Q: What does PET-MAD (a learned potential) give for the 2-fold supercell of a Σ3(112) copper boundary with one C atom inserted in cavity 1 and another in cavity 3?
A: The energy of segregation per defect is -0.536 eV, the grain-boundary energy γ_GB is 0.106 J/m² and the excess free volume is 0.442 Å.

Task: estimate the LDA (SIESTA, on a learned potential's structure, single-ζ) result for the Σ5(310) CSL boundary of W (cell enlarged 2-fold) hosting B in interstitial cavity 1.
Answer: specific resistance γ_R 1.293 fΩ m²

Task: estimate the PET-MAD (a learned potential, unrelaxed) result for Se for Si in the film (site 10, with 7 Ti and 1 Si as neighbours) at a contact of amorphous Ti0.50Si0.50 on Si, sample 23.
Answer: E_seg relative to the bulk -2.10 eV

Task: estimate the kinetic Monte Carlo on the mean of r²SCAN and BEEF-vdW result for oxygen on the (110) face of niobium after a 30-langmuir dose of O2 at 400 K (remark: a bulk oxide is more stable).
Answer: θ_O 0.86 ML

Task: estimate the ωB97M-V (Psi4) result for H3Si–NH2 bond insertion by SiHCl.
Answer: binding energy (BE) of the intermediate complex 87.29 kJ/mol, insertion barrier relative to separated reactants -19.72 kJ/mol and ΔE_rxn -192.23 kJ/mol

Q: What does PET-MAD (a learned potential) give for Be hopping along O-Si⁴⁺-O at a Si(001)/SiO2 interface, model A (around 15: Si-O-Si 140° and 139°)?
A: The E_f (relative to the atom in c-Si) is 0.0645 eV and the activation energy for migration is 1.93 eV.

Q: What does a tunnelling model on r²SCAN (VASP, relaxed) give for P_Si at the a-Ti0.50(Si,Ge)0.50/Si0.5Ge0.5 contact (sample 4, plane 2, site 1, neighbours: 3 Ge, 1 Si)?
A: The log10 of the specific contact resistivity in Ω·cm² is -9.24.

Task: estimate the the mean of r²SCAN and BEEF-vdW result for oxygen on the (111) face of palladium subjected to -2% strain.
Answer: O adatom adsorption energy (1/4 ML) -1.26 eV, incremental adsorption energy of O from 1/4 to 1/2 ML coverage -0.434 eV, energy of adsorption of additional oxygen from 1/2 up to 1 monolayer coverage 0.929 eV, change in surface work function upon adsorption of 1/4 ML 0.55 eV, perpendicular O–substrate stretch at θ = 1/4 ML 462 cm-1 and E(swapped) − E(unswapped) for the top two layers under oxygen 0.00 eV per atom

Task: estimate the HSE06 with spin–orbit coupling result for B for Si in plane 5 (site 2, with 4 Si as neighbours) at a contact of amorphous Ti0.50Si0.50 on Si, sample 5.
Answer: E_seg relative to the bulk -0.731 eV and electron SBH shift 0.965 eV

Task: estimate the a tunnelling model on r²SCAN (VASP, relaxed, spin orbit: False) result for Sb_Si at the a-Ti0.50(Si,Ge)0.50/Si0.5Ge0.5 contact (sample 2, plane 4, site 1, neighbours: 1 Ge, 3 Si).
Answer: log10 of the specific contact resistivity in Ω·cm² -9.48

Q: What does r²SCAN (VASP, relaxed) give for interstitial Se in the amorphous film of an a-Ti0.62(Si,Ge)0.38/Si0.5Ge0.5 contact (site 1, 1 Ti, 4 Ge and 1 Si neighbors, sample 1)?
A: The E_seg relative to the bulk is -2.41 eV, the electron SBH shift is -0.0447 eV and the V_doped − V_undoped is 6.24 Å³.

Q: What does r²SCAN (VASP) give for oxygen on the (110) face of tungsten after a 3-langmuir dose of O2 at 300 K?
A: The incremental adsorption energy per atom for the last O atoms is -4.31 eV and the average O adsorption energy is -4.26 eV.

Task: estimate the r²SCAN (CP2K, relaxed, test path: True) result for P hopping along Si⁰-Si³⁺-NH(for O) at a Si(110)/SiO2 interface, model A (entry 43: Si-Si 2.37 Å, Si-O-Si 145°) at +1.5% strain with charge +1.
Answer: hop reaction energy (E_FS − E_IS) 1.54 eV and activation energy for migration 1.66 eV

Q: What does r²SCAN (VASP) give for O2 on Ir(111) with 3/8 ML of preadsorbed O away from the pair?
A: The ΔE‡(O2 dissociation) is 0.00 eV, the O2 dissociative chemisorption energy is -2.19 eV and the WF before O2 adsorption is 6.06 eV.

Q: What does BEEF-vdW (Quantum ESPRESSO) give for oxygen on the (111) face of platinum subjected to +2% strain?
A: The O adatom adsorption energy (1/4 ML) is -1.24 eV, the incremental adsorption energy of O from 1/4 to 1/2 ML coverage is -0.778 eV, the change in surface work function upon adsorption of 1/4 ML is 0.21 eV and the perpendicular O–substrate stretch at θ = 1/4 ML is 402 cm-1.

Q: What does BEEF-vdW (VASP, free layers: 2, layers: 4) give for O* on the Ir(111)-supported Pd monolayer?
A: The O adatom adsorption energy (1/4 ML) is -0.964 eV, the incremental adsorption energy of O from 1/4 to 1/2 ML coverage is -0.115 eV, the change in surface work function upon adsorption of 1/4 ML is 0.93 eV and the perpendicular O–substrate stretch at θ = 1/4 ML is 442 cm-1.

Q: What does PET-MAD (a learned potential) give for the Tl jump along Si¹⁺→O→Si⁴⁺ (crossing no. 33, θ(Si–O–Si) = 160°) in SiO2/Si(110) interface structure A strained by -4.5%?
A: The E_f (relative to the atom in c-Si) is 0.997 eV and the hop reaction energy (E_FS − E_IS) is 3.54 eV.

Q: What does r²SCAN give for a Σ3(111) grain boundary in Mo with O in hole 1 and S in hole 3 and its roomy atom taken out and S for its tight atom?
A: The energy of segregation per defect is -1.96 eV, the grain-boundary energy γ_GB is -2.42 J/m² and the excess free volume is 2.78 Å.

Q: What does a tunnelling model on r²SCAN (VASP, relaxed) give for the gallium impurity replacing the silicon atom at site 1 (surrounded by 4 Si) in atomic layer 2 of sample 3 of an amorphous Ti0.50(Si,Ge)0.50 contact to Si0.5Ge0.5?
A: The log10 of the specific contact resistivity in Ω·cm² is -9.14.

Q: What does PET-MAD (a learned potential) give for Bi hopping along Si⁰-Si³⁺-O at a Si(001)/SiO2 interface, model A (entry 1: Si-Si 2.39 Å, Si-O-Si 118°) at -0.5% strain?
A: The hop reaction energy (E_FS − E_IS) is -0.112 eV and the activation energy for migration is 0.534 eV.

Task: estimate the r²SCAN (VASP, relaxed) result for S for Ge in plane 1 (site 4, with 1 Ti, 1 Ge and 2 Si as neighbours) at a contact of amorphous Ti0.50(Si,Ge)0.50 on Si0.5Ge0.5, sample 15.
Answer: E_seg relative to the bulk -2.29 eV, electron SBH shift -0.534 eV and V_doped − V_undoped -5.41 Å³

Task: estimate the PET-MAD (a learned potential) result for a Σ19(116) grain boundary in Cu with S at interstitial site 1, substitutional S at the loose site and a vacancy at the tight site.
Answer: energy of segregation per defect -0.482 eV and excess free volume 1.01 Å

Q: What does PET-MAD (a learned potential) give for P diffusion along Si⁴⁺–O–Si⁴⁺ in a-SiO2 (model A, crossing 2, ∠Si–O–Si = 123°)?
A: The hop reaction energy (E_FS − E_IS) is -0.0403 eV and the activation energy for migration is 1.23 eV.

Q: What does r²SCAN give for Sn_Si at the a-Hf0.50Si0.50/Si contact (plane 4, site 1, 4 Si neighbours, sample 4)?
A: The V_doped − V_undoped is 7.59 Å³, the E_res after dopant removal is 0.00088 eV and the magnitude of the residual volume change after removing the dopant is 0.025 Å³.